Calculated properties

HSE06 predicts that trigonal CaMgCoF6 in P-31c, #163 has an electronic permittivity of 2.06, a refractive index of 1.44, a birefringence of 0.021, a reflectance below the gap of 0.032 and an electronic polarisability of 7.18 Å³ per formula unit.

r2SCAN+U and HSE06 predicts that monoclinic BaCoCr2O8 in C2/m, #12 (remark: has imaginary modes) has an electronic permittivity of 3.60, a refractive index of 1.90, a birefringence of 0.138, a reflectance below the gap of 0.096, an electronic polarisability of 20.4 Å³ per formula unit and a highest polar longitudinal frequency of 1017 cm-1.

r2SCAN gives monoclinic Ge(TeO3)2 in P2_1/c, #14 an electronic permittivity of 3.66, an ionic permittivity of 4.63, a refractive index of 1.91, a birefringence of 0.100, a reflectance below the gap of 0.098 and an electronic polarisability of 15.5 Å³ per formula unit.

r2SCAN gives Cu4SnP10 in R3m an electronic permittivity of 14.3, an ionic permittivity of 1.67, a refractive index of 3.78, a birefringence of 0.144, a reflectance below the gap of 0.338 and an electronic polarisability of 52.9 Å³ per formula unit.

HSE06 predicts that rhombohedral Sr2PdPtO6 in R-3, #148 has an electronic permittivity of 11.1, a refractive index of 3.34, a birefringence of 0.160, a reflectance below the gap of 0.290 and an electronic polarisability of 22.9 Å³ per formula unit.

HSE06 predicts that tetragonal K2HgO2 in I4/mmm, #139 has an electronic permittivity of 2.85, a refractive index of 1.69, a birefringence of 0.208, a reflectance below the gap of 0.065 and an electronic polarisability of 9.65 Å³ per formula unit.

HSE06 gives trigonal Ba2MnF6 in P-3m1, #164 an electronic permittivity of 2.48, a refractive index of 1.57, a birefringence of 0.004, a reflectance below the gap of 0.050 and an electronic polarisability of 10.7 Å³ per formula unit.

HSE06 predicts that monoclinic BaAg2HfF8 in P2/m, #10 has an electronic permittivity of 2.37, a refractive index of 1.54, a birefringence of 0.030, a reflectance below the gap of 0.045 and an electronic polarisability of 14.6 Å³ per formula unit.

r2SCAN gives double half-Heusler Ti2Ni2InSb an electronic permittivity of 23.0, an ionic permittivity of 7.42, a refractive index of 4.79, a birefringence of 0.011, a reflectance below the gap of 0.429 and an electronic polarisability of 21.6 Å³ per formula unit.

r2SCAN predicts that triclinic CaHPO4 (dicalcium phosphate) in P1, #1 has an electronic permittivity of 2.68, an ionic permittivity of 5.50, a refractive index of 1.64, a birefringence of 0.038, a reflectance below the gap of 0.058 and an electronic polarisability of 6.62 Å³ per formula unit. Experimentally, CaHPO4 (monetite, P-1) has a refractive index of 1.614 (at 589 nm, single listed index).

r2SCAN gives scheelite-type lanthanum arsenate an electronic permittivity of 3.73, an ionic permittivity of 10.8, a refractive index of 1.93, a birefringence of 0.016, a reflectance below the gap of 0.101 and an electronic polarisability of 9.10 Å³ per formula unit.

HSE06 gives Ag3MoO3F3 in R3 an electronic permittivity of 3.83, a refractive index of 1.96, a birefringence of 0.214, a reflectance below the gap of 0.105 and an electronic polarisability of 16.1 Å³ per formula unit.

HSE06 gives monoclinic cesium tin chloride an electronic permittivity of 3.27, a refractive index of 1.81, a birefringence of 0.167, a reflectance below the gap of 0.083 and an electronic polarisability of 17.0 Å³ per formula unit.

r2SCAN and r2SCAN+rVV10 gives matlockite-type bismuth oxyiodide an electronic permittivity of 6.98, an ionic permittivity of 47.8, a refractive index of 2.64, a birefringence of 0.443, a reflectance below the gap of 0.203 and an electronic polarisability of 11.7 Å³ per formula unit.

r2SCAN+U and HSE06 gives trigonal AgZnCrF6 in P-31c, #163 an electronic permittivity of 2.36, an ionic permittivity of 3.49, a refractive index of 1.54, a birefringence of 0.045, a reflectance below the gap of 0.045 and an electronic polarisability of 9.19 Å³ per formula unit.

r2SCAN gives monoclinic Ba2WO3F4 in Cc, #9 an electronic permittivity of 2.99, an ionic permittivity of 11.3, a refractive index of 1.73, a birefringence of 0.135, a reflectance below the gap of 0.072 and an electronic polarisability of 15.0 Å³ per formula unit.